According to DFT-r2SCAN, Mg2Pd4InSn in R-3m has an interband ε2 (3 eV) of 8.2 and an interband ε2 (5 eV) of 5.6.
At the r²SCAN+rVV10 level, C17H12Br2S5 in P-1 shows a calculated least direct gap of 2.31 eV.
According to r²SCAN+U, SrCa2CrF8 in Pmmm has a nearest neighbours (Cr–F) of 2.14 Å, a nearest neighbours (Ca–F) of 2.23 Å and a nearest neighbours (Sr–F) of 2.47 Å.
At the DFT-r2SCAN level, V2Pd3Pt in Pmm2 shows a resistivity times mean free path along worst axis of 20.5 ×10⁻¹⁶ Ω m².
At the r²SCAN+rVV10 level, RbKNaBr3 in P21/m shows an energy of formation of -1.89 eV per atom.
According to r²SCAN+rVV10, Cu2AuGeTe4 in I-42m has a shear modulus of 18.9 GPa, a Young's modulus of 51.5 GPa, a Poisson ratio of 0.36, a density of 6.98 g/cm³, a hydrostatic bulk modulus of 61.5 GPa and a universal anisotropy index of 0.89.
At the DFT-r2SCAN level, Ba2PdZn6 in P-3m1 shows an electrons per atom (filled shells, Ba 5p) of 6.0, a band centre from the Fermi level (filled shells, Ba 5p) of -13.81 eV, an electrons per atom (filled shells, Pd 4d) of 9.6, a band centre from the Fermi level (filled shells, Pd 4d) of -3.06 eV, an electrons per atom (filled shells, Zn 3d) of 10 and a band centre from the Fermi level (filled shells, Zn 3d) of -7.39 eV.
According to DFT-r2SCAN, YScCu2 in Amm2 has a reflectance (450 nm) of 43 %, a reflectance (550 nm) of 53 %, a reflectance (633 nm) of 63 % and a reflectance (650 nm) of 64 %.
According to r²SCAN+rVV10, the 119Sn Mössbauer spectrum of Sr2SnBi4 in P-4m2 has an isomer shift against CaSnO3 or SnO2 (Sn) of 2.10 mm/s, a quadrupole splitting (Sn) of 0.10 mm/s, a field gradient Vzz (Sn) of -1.26 ×10²¹ V/m² and a field gradient's asymmetry (Sn) of 0.00.
At the DFT-r2SCAN level, Mn2CuGe2 in Pmma shows an elastic constant (C44) of 51.0 GPa, an elastic constant (C55) of 43.4 GPa and an elastic constant (C66) of 65.6 GPa.
According to r²SCAN+rVV10, Cs3RbAu2As2 in Pm has an electrons per atom (filled shells, As 4s) of 1.8, a band centre from the valence band top (filled shells, As 4s) of -10.08 eV, an electrons per atom (filled shells, As 4p) of 4.4 and a band centre from the valence band top (filled shells, As 4p) of -1.69 eV.
At the r²SCAN+U+rVV10 level, LiCoCl3 in P21/m shows a nearest neighbours (Co–Cl) of 2.25 Å and a nearest neighbours (Li–Cl) of 2.41 Å.
At the DFT-r2SCAN level, Ta2Mo9 in C2/m shows a reflectance (450 nm) of 58 %, a reflectance (550 nm) of 58 %, a reflectance (633 nm) of 61 % and a reflectance (650 nm) of 61 %.
According to r²SCAN+U, Sr13Mn8O30 in P-1 has an effective density of valence states at 300 K of 8.7e+20 per cm³, a distance to the next valence band of its spin of 0.00 eV and a distance to the valence top of the other spin of 0.01 eV.
At the DFT-r2SCAN level, SrZn2F6 in C2/m shows a mean electron mass of 0.56 electron masses.
At the DFT-r2SCAN level, the 121Sb Mössbauer spectrum of CoCuSb in P4/nmm shows an isomer shift against InSb (Sb) of 0.65 mm/s, a quadrupole coupling (Sb) of 5.34 mm/s, a field gradient Vzz (Sb) of -12.2 ×10²¹ V/m² and a field gradient's asymmetry (Sb) of 0.00.
At the DFT-r2SCAN level, MgPtAl in Pnma shows an energy of formation of -0.92 eV per atom.
At the DFT-HSE06 level, HgVCl2 in P-3m1 shows a calculated least direct gap of 2.41 eV and a calculated band gap with spin-orbit coupling of 1.91 eV.
At the DFT-r2SCAN level, Zr3Co6Ge2 in Im-3m shows a field gradient Vzz (Zr) of 0.78 ×10²¹ V/m², a field gradient's asymmetry (Zr) of 0.00, a quadrupole coupling size (Zr) of 3.30 MHz, a highest NQR line (Zr) of 0.991 MHz, a field gradient Vzz (Co) of 1.76 ×10²¹ V/m² and a field gradient's asymmetry (Co) of 0.82.
At the r²SCAN+rVV10 level, Sn3Bi2Sb6 in R-3m (remark: metallic, and in good metals electrons carry most of the heat) shows a bulk over shear modulus of 1.55, a longitudinal sound speed of 3.17 km/s, a transverse sound speed of 1.86 km/s, a mean sound speed of 2.07 km/s, a Debye temperature of 196 K and a minimum lattice thermal conductivity of 0.39 W/(m K).
According to r²SCAN+rVV10, Ag2InGeSe4 in Pmn21 has a field gradient Vzz (Ag) of 2.06 ×10²¹ V/m², a field gradient's asymmetry (Ag) of 0.85, a field gradient Vzz (In) of 2.75 ×10²¹ V/m², a field gradient's asymmetry (In) of 0.08, a quadrupole coupling size (In) of 51.4 MHz and a highest NQR line (In) of 8.56 MHz.
According to r²SCAN+U, CuCo2F9 in C2 has a net moment of 0.00 μB per atom.
According to DFT-HSE06, RbPuGeTe3 in P21/m has a calculated band gap of 1.07 eV.
At the DFT-r2SCAN level, La4PdAu3 in Pmm2 (remark: metallic, and in good metals electrons carry most of the heat) shows a bulk over shear modulus of 4.41, a longitudinal sound speed of 3.09 km/s, a transverse sound speed of 1.29 km/s, a mean sound speed of 1.46 km/s, a Debye temperature of 144 K and a minimum lattice thermal conductivity of 0.35 W/(m K).